At the r2SCAN meta-GGA level, Ac2AgCd (space group Fm-3m) shows a net moment of 0.0 μB per atom. According to r²SCAN+U, Cu2MnO3 (space group Cm) has a net moment of 0.5 μB per atom. At the r2SCAN meta-GGA level, ordered W₀.₅Mo₀.₅Si₂ (space group No. 66) shows a net moment of 0.0 μB per atom. According to r2SCAN meta-GGA, MnGe₄Te₅ (space group No. 156) has a net moment of 0.0 μB per atom. According to r2SCAN meta-GGA, V₂PbSr₂O₈ (space group No. 160) has a net moment of 0.0 μB per atom. According to r2SCAN meta-GGA, AlZnIrNi (space group No. 160) has a net moment of 0.0 μB per atom. At the r2SCAN meta-GGA level, RuMnLaO₆ (space group No. 129) shows a net moment of 0.0 μB per atom. At the r²SCAN+U level, CrBaO₂ (space group No. 123) shows a net moment of 0.0 μB per atom. At the r2SCAN meta-GGA level, Rh₂CoSe₄ (space group No. 227) shows a net moment of 0.0 μB per atom. According to r2SCAN meta-GGA, HgTlRb₂F₆ (space group No. 225) has a net moment of 0.0 μB per atom. At the r2SCAN meta-GGA level, Os₂ZnO₆ (space group No. 136) shows a net moment of 0.0 μB per atom. At the r2SCAN meta-GGA level, NaCuF4 (space group C2/m) shows a net moment of 0.0 μB per atom. According to DFT (PBE), FeGd₂LiO₆ (space group No. 14) has a net moment of 0.0 μB per atom. At the r²SCAN+U level, Tc₂MnNiO₆ (space group No. 146) shows a net moment of 0.1 μB per atom. At the r²SCAN+rVV10 level, BiSrNaO₃ (space group No. 9) shows a net moment of 0.0 μB per atom. According to r²SCAN+D4, CHN2Cl2 (space group P-1) has a net moment of 0.0 μB per atom. At the r²SCAN+U+rVV10 level, manganic chloride (MnCl₃) (space group No. 148) shows a net moment of 1.0 μB per atom. At the r²SCAN+U level, Cu2CoF9 (space group P-3m1) shows a net moment of 0.0 μB per atom. At the r2SCAN meta-GGA level, CaAl₂O₆Te (space group No. 146) shows a net moment of 0.0 μB per atom. At the r²SCAN+rVV10 level, Sn₂K₂Se₅ (space group No. 15) shows a net moment of 0.0 μB per atom. At the r²SCAN+rVV10 level, BeCuRb₂Cl₆ (space group No. 11) shows a net moment of 0.0 μB per atom. According to r2SCAN meta-GGA, Ni₃VSb₄ (space group No. 194) has a net moment of 0.0 μB per atom. According to r²SCAN+D4, C₂H₂N₂Se (space group No. 63) has a net moment of 0.0 μB per atom. According to r2SCAN meta-GGA, PtLaSi₃ (space group No. 107) has a net moment of 0.0 μB per atom.